Computed values

According to r2SCAN+rVV10, the etch step (*Si)2(*SiF)SiF + ClF(g) → (*Si)(*SiF)SiF2 + *SiCl (ClF breaking the Si-Si back bond) on (100) silicon with a 2×1 dimer reconstruction and every dimer atom singly F-terminated (cell area 1.18 nm²) has a Si-F distance at the transition state (a bond that the reaction forms) of 2.59 Å, a Si-Cl distance at the transition state (a bond that the reaction forms) of 3.98 Å, a scissile F–Cl bond length in the transition structure of 1.86 Å, a scissile Si–Si bond length in the transition-state geometry of 2.42 Å and a TS imag. freq. (lower limit) of 282 1/cm.

According to r2SCAN+rVV10, the etch step (*N)2(*NH)Si(SH) + HF(g) → (*N)2(*NH)SiF + H2S(g) (HF replacing SH) on β-Si$_{3}$N$_{4}$(0001) (NH$_{2}$: 6.0 nm⁻², NH: 6.0 nm⁻²) (cell area 1.50 nm²) has a Si-F distance at the transition state (a bond that the reaction forms) of 2.28 Å, a S-H distance at the transition state (a bond that the reaction forms) of 1.36 Å, a scissile F–H bond length in the transition structure of 1.97 Å and a scissile Si–S bond length in the transition structure of 2.35 Å.

At the r2SCAN+rVV10 level, the etch step (*NH)(*O)2SiF + HF(g) → (*O)2SiF2···*NH2 (HF adding across the Si-N back bond; NH in place of one of the site's O neighbours) on α-cristobalite SiO2(101) with 4.9 single silanols per nm² (1.63 nm² cell) shows a Si-F separation at the saddle point (bond formed in the reaction) of 2.09 Å, a N-H separation at the saddle point (bond formed in the reaction) of 1.22 Å, a r(F-H) at the TS, bond broken of 1.22 Å and a lower-bound estimate of the imaginary harmonic frequency at the transition state of 693 1/cm.